Calculated properties

HSE06 on r2SCAN geometries run on an extra Ag atom in phosphosilicate glass with one P to eight Si, mean over cells' lowest sites (remark: not checked against measurements; the glass is a bond-switching model) finished: transition level ε(1+/1−) measured from the VBM = 5.03 eV
rev-vdW-DF2 run on dissociation of Si3H8* into SiH3SiH2* and SiH3* on the Si-terminated Mo3Si(110) slab precovered by PF3 at 3.7 per nm², 1.35 nm² cell (remark: not checked against measurements; the layer rearranges into a higher form than its reference, and a lower one may exist) finished: reaction energy relative to isolated adsorbed species, without coadsorbate interactions = -0.65 eV
HISS run on regular Si-Si bond with added H and F near the interface of SiO2 on Si0.75Ge0.25(001) strained to Si, 1.6 Å into the Si0.75Ge0.25 from interface 1 (remark: one site in one model; one charge is only metastable; its depth differs with its charge; the same calculation in HSE06 missed its lab check) finished: E(+1/0) − E_V, with E_V of Si0.75Ge0.25 = -0.39 eV
optB88-vdW//rev-vdW-DF2 run on the reaction Cu(hfac)(vtms)* + H* → Cu(vtms)* + Hhfac* on Al/Cu-terminated η2-CuAl(001) (axes b < c < a), Hhfac: hexafluoroacetylacetone (enol), hfac: hexafluoroacetylacetonate, vtms: vinyltrimethylsilane, SiC5H12 (remark: the same calculation in rev-vdW-DF2 missed its lab check; the saddle is only one stage's, and another may be higher; DFT didn't follow the whole path) finished: activation energy relative to the separately adsorbed reactants = 1.58 eV
r2SCAN run on alpha-SnO [P4/nmm, tetragonal], complex formed by nitrogen on the oxygen site and a missing oxygen atom (N_O–v_O), charge +1, C1 symmetry, atom: the defect's N, with 4 Sn as neighbours finished: on-site force constant along the stiffest axis (all other atoms fixed) = 15.7 eV/Å², on-site force constant along the intermediate principal axis (all other atoms fixed) = 9.23 eV/Å², self-force constant along the softest principal axis with the rest of the lattice frozen = 8.95 eV/Å²
r2SCAN run on an O vacancy near the interface of amorphous ZrO2 on amorphous Al2O3, 4.1 Å into the amorphous Al2O3 from interface 1, at a site bonded to 3 Al, Fermi level at the VBM of amorphous ZrO2, against O2 molecules (remark: one site in one model; includes a wider rearrangement of the stack; not converged with the cell's size; not checked against measurements) finished: formation energy (q = +1) = 3.36 eV, formation energy (q = 0) = 6.98 eV
r2SCAN run on Ta5N6 [P63/mcm, hexagonal], interstitial silver diffusion finished: Q_Bader(Ag), lowest-energy state = 0.58 e, μ(Ag) in the lowest-energy state = 0 Bohr magnetons, relaxation volume in the lowest-energy state = 11.2 Å³, shortest Ag-N distance in the lowest-energy state = 2.28 Å
LAK on r2SCAN geometries run on amorphous mixed oxide of indium, gallium and zinc in the atomic proportions 1:4:1, O atom (bonded to 2 In and 1 Ga; 3.22 Å from the defect) at an O vacancy with one H 2.6 Å away (charge -1; as H on metal; the missing O was bonded to 1 In and 2 Ga; the metals nearest to the vacant site are Ga at 1.4 Å, In at 1.9 Å, Ga at 2.1 Å, Zn at 3.1 Å and Ga at 3.4 Å) (remark: such values missed their lab check; a learned potential made the glass; metals trap two of the electrons, and in HSE06 such forms are almost never as stable as charge +1) finished: ¹⁷O QCC (C_Q) = 4.56 MHz
r2SCAN+rVV10//rev-vdW-DF2 run on hydrogen loss from adsorbed CH3CH2CH2CH2 (CH3CH2CH2CH2* → CH3CH2CH2CH* + H*) on the Si/Ti-terminated C54-TiSi2(131) slab with bulk axes a < b < c (remark: not checked against measurements) finished: reaction energy relative to isolated adsorbed species, without coadsorbate interactions = 0.00 eV
LAK on r2SCAN+rVV10 geometries run on 2H-MoSe2 (P63/mmc) with C on 2.08% of the Se sites (6.7×10²⁰ cm⁻³), bulk layered crystal, periodic array of neutral dopants, at the undoped r2SCAN+rVV10 lattice, no spin-orbit coupling (remark: not checked against measurements) finished: conduction band edge shift ΔE_c on doping (lowest split level) = -0.425 eV, CB-edge spectral weight in the lowest split level = 10 %, shift of the second-lowest split CBM level upon doping = 0.048 eV, spectral weight carried by the second-lowest level arising from the conduction-band-edge splitting = 80 %
DD-PBE0 on HSE06 geometries run on AlN, complex formed by boron on the aluminum site and magnesium on the aluminum site (B_Al–Mg_Al), charge 0, spin 1/2, about Cs symmetry, nucleus: Al with 4 N at 1.87 to 1.90 Å, 1.9 Å from the atom with the most spin finished: e²qQ/h of ²⁷Al = 4.78 MHz, Voronoi atomic spin population ρ = 0.003 electrons
r2SCAN+rVV10 run on RuAl(110)-supported Nb_4 cluster (bare support), lowest form found, unreacted with the surface (remark: this method missed its lab check; the program warned about an electronic state; the slab's magnetism may be an artefact) finished: energy per atom to break the cluster up completely into isolated adatoms on the surface = -0.03 eV, adatom detachment energy (one atom, final state an isolated adatom) = 0.19 eV, energy per metal atom referenced to the bulk phase of the metal = 0.46 eV, cohesive energy per atom of the adsorbed cluster, including its bonding to the surface, vs. free atoms (positive = bound) = 6.30 eV, energy cost of dividing into two surface-bound clusters with 2 and 2 atoms = 0.77 eV
B3LYP-D4/C-PCM with no outer waters run on aqueous-phase [Au(SO4)(OH)(H2O)2], square planar, singlet, ligand bound by 1 sulfuryl O; ligand, in any protonation state: sulfate finished: Au–O(sulfuryl) bond length = 1.978 Å, Au–O(hydroxide) bond distance = 1.949 Å, shortest Au–O(aqua) bond length = 2.062 Å, longest Au–OH2 bond length = 2.073 Å
DD-PBE0 on r2SCAN geometries run on Co_i in amorphous Hf2Si2O5N2, charge +2, mean over cells (remark: not checked against measurements; a learned potential made the glass) finished: barrier to diffuse 10 Å from its lowest-energy site = 2.43 eV
r2SCAN on r2SCAN+rVV10 geometries run on clean, distorted cubic TaN(100) surface, Cl atom (bonded to Mo, and to Ta of the surface; Cl-Mo 2.42 Å, Cl-surface Ta 2.40 Å) of intact adsorbed MoOCl4, coverage 0.65 per nm² (remark: the thin slab distorts; the surface is metastable, as it has a lower form; partly dissociated, with a bond stretched by over 18%; at best metastable, as a reacted form is lower) finished: Bader charge on Cl in the ground state = -0.55 e, Q_Bader of Cl (final state, incl. core-hole charge) = -0.02 e, core-hole-induced increase in the adsorbate's Bader electron count (overestimates CT) = 0.66
RPBE at r2SCAN's lattice run on cubic Y2O3 [Ia-3, cubic], complex formed by an oxygen self-interstitial and an oxygen self-interstitial (O_i–O_i), charge 0, C1 symmetry, local vibrational mode: the highest of 2, mainly a stretch of O-O (remark: its lab check passed, but had no case like this) finished: harmonic wavenumber = 899 1/cm
harmonic transition-state theory on RPBE//rev-vdW-DF2 run on the reaction Zr(C2H5)Cp2Cl* → ZrCp2Cl* + C2H5* on Al-terminated D023-ZrAl3(110) finished: base-10 logarithm of the forward reaction rate constant in s⁻¹ at 200 °C = 3.8, base-10 logarithm of the forward reaction rate constant in s⁻¹ at 300 °C = 5.3, base-10 logarithm of the forward reaction rate constant in s⁻¹ at 400 °C = 6.3, log10 of the site-normalized backward rate constant in s⁻¹ at unit coverages, 300 °C = 0.7
transition-state theory with Eckart tunneling on CCSD(T)//ωB97X-D3(BJ) run on reaction AlH(CH3)2 + CH3C(O)OH → AlH(CH3C(O)O)(CH3) + CH4 in the gas phase (remark: the same calculation in ωB97M-V missed its lab check on rates; in ωB97M-V at 300 °C it's limited by collisions, so only an upper bound; overstated, as the saddle lies below the reactants) finished: log10 of the high-pressure-limit rate constant (cm³ molecule⁻¹ s⁻¹) at 100 °C = -9.4, log10 of the high-pressure-limit rate constant (cm³ molecule⁻¹ s⁻¹) at 200 °C = -9.3, log10 of the high-pressure-limit rate constant (cm³ molecule⁻¹ s⁻¹) at 300 °C = -9.4, log10 of the high-pressure-limit rate constant (cm³ molecule⁻¹ s⁻¹) at 400 °C = -9.6
r2SCAN-D4//ωB97X-D3(BJ) run on gaseous CoCp(CO)(NMe3), name: carbonyl(cyclopentadienyl)(trimethylamine)cobalt (remark: a ground state's spin is unsure) finished: electronic energy of the singlet state with respect to the triplet state = -0.15 eV
one-shot HSE06 on r2SCAN+rVV10 orbitals and geometries run on free-standing (-111) slab of monoclinic (P21/c) ZrO2 with 6 cation layers, 2×1 cell, bare, doped with 2 La for Zr and 1 O vacancy per 89 Å² cell, dopants in the outermost cation layer (remark: not checked against measurements; the k-mesh can miss a band edge) finished: ionisation energy at the face closer to the dopants = 6.85 eV, IE (face away from the dopants) = 7.60 eV, EA (surface nearest the dopants) = 1.77 eV, EA (far face) = 2.52 eV, calculated bandgap energy (counting any surface states) = 5.08 eV
DD-PBE0 on HSE06 geometries run on theta-Al2O3, complex formed by nitrogen on the oxygen site and a missing aluminum atom (N_O–v_Al), charge 0, spin 1, on the Al site with 4 O at a mean 1.77 Å and the O site with 3 Al at a mean 1.83 Å, about Cs symmetry (remark: such values missed their lab check; not corrected for spin contamination) finished: ZFS parameter D (spin-spin only) = 43647 MHz, magnitude of the spin-spin contribution to the fine-structure parameter E = 282 MHz
rev-vdW-DF2 run on bare (110) surface of NiAl, ordered monolayer of the phosphonic acid C11H26NO3P (R-PO(OH)2 → RPO3H* + ½ H2, R = 11-aminoundecyl), 4.33 molecules per nm², 1 per cell (remark: this kind of calculation missed its lab check) finished: molecular layer thickness, taken as the vertical distance from the uncoated surface's top atom to the layer's top atom, H not counted = 15.2 Å
r2SCAN + T-matrix and Boltzmann transport run on 3C-SiC [F-43m, cubic], manganese in an interstitial position (Mn_i), charge +2, 5 unpaired electrons, no free-carrier scattering, 1e20 defects/cm³, 300 K, relaxation-time approximation (remark: this method missed its lab check on dopants that give free carriers; the defect's scattering is probably a little low; leaves out scattering by the defect's spin or reorientation; may not be converged in the phonon mesh) finished: 50% accumulation frequency of the lattice thermal conductivity = 2.1 THz, phonon mean free path ℓ at which the normalised accumulated κ is 50% = 2600 nm
BEEF-vdW on rev-vdW-DF2 geometries run on clean wz-ZnO(10-10) surface, ordered monolayer of the amine C4H11N (R-NH2 → RNH2*, R = butyl) (remark: this kind of calculation missed its lab check) finished: packing density with the lowest energy per molecule among 2.98, 3.98 and 4.47 = 2.98 molecules/nm²